According to r2SCAN+rVV10, an O vacancy near the interface of amorphous HfO$_{2}$ on monolayer WS$_{2}$ (6.1 Å into the amorphous HfO2 from interface 1, at a site bonded to 3 Hf, Fermi level at the VBM of monolayer WS2, against O2 molecules) (remark: one site in one model; not checked against measurements) has a ΔE$_{f}$, charge state +1 of 4.35 eV and a ΔE$_{f}$, charge state 0 of 6.78 eV. At the RPBE//rev-vdW-DF2 level, CC(O)CHCO(ads) on Ru(10$\bar{1}$1) (remark: the same calculation in rev-vdW-DF2 missed its lab check) shows a ΔE$_{form}$ with CH$_{4}$, H$_{2}$O and H$_{2}$ gases as the energy reference of 6.17 eV. At the optB88-vdW//rev-vdW-DF2 level, NCO(ads) on Cu(111) (remark: the same calculation in rev-vdW-DF2 missed its lab check) shows an energy of formation from NH$_{3}$(g), CH$_{4}$(g), H$_{2}$O(g) and H$_{2}$(g) of 2.05 eV. At the r2SCAN+rVV10//rev-vdW-DF2 level, SiCl3 adsorbed on Rh(211) (remark: the same calculation in rev-vdW-DF2 missed its lab check; some starts fell apart, so it may be short-lived; the slab's lower magnetic state isn't used) shows a ΔE$_{form}$ with HCl, SiH$_{4}$ and H$_{2}$ gases as the energy reference of -5.05 eV. At the rev-vdW-DF2 level, Co(cyclo[CCHCHCHCH]) adsorbed on Al/Co-terminated CoAl(110) (remark: this method missed its lab check) shows a ΔE$_{f}$ (vs. Co(s), CH$_{4}$(g), H$_{2}$(g)) of 5.94 eV. According to r2SCAN+rVV10//rev-vdW-DF2, Ru/Si-terminated CsCl-structured RuSi(110) with adsorbed cyclo[CCCHCHCHCH] (remark: the same calculation in rev-vdW-DF2 missed its lab check) has a formation energy relative to CH$_{4}$(g) and H$_{2}$(g) of 7.93 eV. At the r2SCAN+rVV10//rev-vdW-DF2 level, Ta(NH)I$_{5}$ on N-terminated ε-TaN(10$\bar{1}$1) (remark: the same calculation in rev-vdW-DF2 missed its lab check; may include the slab's own magnetism; a pose with a barely broken bond is lower; some starts fell apart, so it may be short-lived) shows an E$_{form}$ using solid Ta and HI, NH$_{3}$ and H$_{2}$ gases as references of -8.50 eV. According to DD-PBE0, F on O's site in amorphous InGaZnO4 (cooled at 3 K/ps) (at an O site originally bonded to Ga at 1.85 Å, Zn at 1.97 Å, Zn at 2.14 Å, In at 2.21 Å, Fermi level at the conduction band minimum, against ½F2 and ½O2) (remark: a learned potential made the glass; not checked against measurements; one site in one model; includes a lasting rearrangement of the glass) has a ΔE$_{f}$ (charge -1) of 0.62 eV. According to rev-vdW-DF2, Ti(NH3)Br adsorbed on N/Ti-terminated TiN(100) (remark: this method missed its lab check) has an E$_{form}$ using solid Ti and HBr, NH$_{3}$ and H$_{2}$ gases as references of -1.89 eV. According to HISS, interstitial H near the a-ZrO$_{2}$/a-Al$_{2}$O$_{3}$ interface (0.6 Å into the amorphous Al2O3 from interface 1, bonded to 1 O at charge +1, bonded to 1 Al + 1 Zr at charge -1, Fermi level at the VBM of amorphous ZrO2, against H2 molecules) (remark: one site in one model; not checked against measurements) has a ΔE$_{f}$, charge state +1 of -3.84 eV and a ΔE$_{f}$, charge state -1 of 4.92 eV. At the DFT-HSE06 level, a substitutional nitrogen impurity (N_O) in an amorphous oxide of In and Ga in the atomic ratio 1:2 (at an O site originally bonded to Ga at 1.94 Å, Ga at 1.97 Å, In at 2.19 Å, Fermi level at the conduction band minimum, against ½N2 and ½O2) (remark: a learned potential made the glass; not checked against measurements, and a related check on crystals missed; one site in one model) shows a ΔE$_{f}$ (charge +1) of 5.92 eV and a ΔE$_{f}$ (charge -1) of 3.97 eV. At the DFT-r2SCAN level, interstitial H near the interface of Si$_{0.75}$Ge$_{0.25}$ on Si(001) with the Si$_{0.75}$Ge$_{0.25}$ coherently strained (4.1 Å into the Si from interface 1, bonded to 2 Si at charge +1, bonded to 1 Si at charge -1, Fermi level at the VBM of Si0.75Ge0.25, against H2 molecules) (remark: one site in one model; not checked against measurements) shows a ΔE$_{f}$, charge state 0 of 1.67 eV and a ΔE$_{f}$, charge state -1 of 1.93 eV. According to rev-vdW-DF2, MoO2(CH3)F adsorbed on Mo(110) (remark: this method missed its lab check) has a formation energy E$_{f}$ with respect to solid molybdenum and gaseous CH$_{4}$, HF, H$_{2}$O and H$_{2}$ of -3.11 eV. According to DFT-r2SCAN, a substitutional nitrogen impurity (N_O) in an amorphous oxide of In and Ga in the atomic ratio 1:5 (at an O site originally bonded to Ga at 1.83 Å, Ga at 1.95 Å, Ga at 1.95 Å, Fermi level at the conduction band minimum, against ½N2 and ½O2) (remark: a learned potential made the glass; not checked against measurements, and a related check on crystals missed; one site in one model) has a ΔE$_{f}$ (charge +1) of 5.40 eV and a ΔE$_{f}$ (charge -1) of 4.31 eV. At the HISS level, amorphous In-Zn-O (In:Zn = 2:1) containing one interstitial O$_{2}$ molecule (at a site beside a void where it rests at charge 0 as a triplet O2 molecule, with O bonded to no metal, and O bonded to no metal, Fermi level at the conduction band minimum, against O2 gas) (remark: a learned potential made the glass; not checked against measurements, and a related check on crystals missed; without dispersion; one site in one model) shows a ΔE$_{f}$ (charge 0) of 0.49 eV, a ΔE$_{f}$ (charge -1) of -0.57 eV and a ΔE$_{f}$ (charge -2) of -0.59 eV. According to optB88-vdW//rev-vdW-DF2, Nb(cyclo[CCHCHCHCH]) adsorbed on Si-terminated NbSi2(10-12) (remark: the same calculation in rev-vdW-DF2 missed its lab check) has a ΔE$_{f}$ (vs. Nb(s), CH$_{4}$(g), H$_{2}$(g)) of 3.94 eV. At the optB88-vdW//rev-vdW-DF2 level, Ir(CH2CCH2)(CO)3 adsorbed on Ir(211) (remark: the same calculation in rev-vdW-DF2 missed its lab check; some starts fell apart, so it may be short-lived) shows an E$_{form}$ using solid Ir and CH$_{4}$, H$_{2}$O and H$_{2}$ gases as references of 5.16 eV. According to optB88-vdW//rev-vdW-DF2, NH(ads) on Co(0001) (remark: the same calculation in rev-vdW-DF2 missed its lab check) has a formation energy relative to NH$_{3}$(g) and H$_{2}$(g) of -0.36 eV. According to HSE06 (relaxed in HSE06), interstitial Cl in a non-crystalline In-Ga-Zn mixed oxide (In:Ga:Zn = 1:1:2 by moles of metal) (at a site where it rests at charge -1 as a chloride ion, with Cl bonded to In at 2.59 Å, Zn at 2.71 Å, In at 2.90 Å, Fermi level at the conduction band minimum, against ½Cl2) (remark: a learned potential made the glass; not checked against measurements; one site in one model) has a ΔE$_{f}$ (charge -1) of -1.27 eV. According to r2SCAN+rVV10//rev-vdW-DF2, cyclo[CH(Si)CHCHCHCH] adsorbed on Si-terminated ZrSi2(021) (axes c < a < b) (remark: the same calculation in rev-vdW-DF2 missed its lab check) has a ΔE$_{form}$ with SiH$_{4}$, CH$_{4}$ and H$_{2}$ gases as the energy reference of 5.51 eV. At the DFT-HSE06 level, a substitutional fluorine impurity (F_O) in an amorphous oxide of In and Zn in the atomic ratio 1:3 (at an O site originally bonded to Zn at 1.96 Å, Zn at 1.96 Å, Zn at 2.00 Å, Zn at 2.05 Å, Fermi level at the conduction band minimum, against ½F2 and ½O2) (remark: a learned potential made the glass; not checked against measurements; one site in one model) shows a ΔE$_{f}$ (charge +1) of -0.96 eV. At the optB88-vdW//rev-vdW-DF2 level, W(CH$_{3}$)$_{2}$(ads) on W(110) (remark: the same calculation in rev-vdW-DF2 missed its lab check) shows a ΔE$_{f}$ (vs. W(s), CH$_{4}$(g), H$_{2}$(g)) of 0.86 eV. According to optB88-vdW//rev-vdW-DF2, Al(C$_{2}$H$_{5}$)(CH$_{3}$O) on Al-terminated Al$_{3}$Ta(110) (remark: the same calculation in rev-vdW-DF2 missed its lab check) has an E$_{form}$ using solid Al and CH$_{4}$, H$_{2}$O and H$_{2}$ gases as references of 0.05 eV. At the HISS level, vacant O site in amorphous Ga–Zn oxide (Ga:Zn = 5:1) (mean over sites, Fermi level at the conduction band minimum, against ½O2) (remark: a learned potential made the glass; not checked against measurements) shows a ΔE$_{f}$ (charge +2) of 5.91 eV and a ΔE$_{f}$ (charge 0) of 4.17 eV.